{"compound": "ZrNH", "space_group": "F4̄3m", "method": "PBEsol", "mean atomic volume [A^3/atom]": 10.3}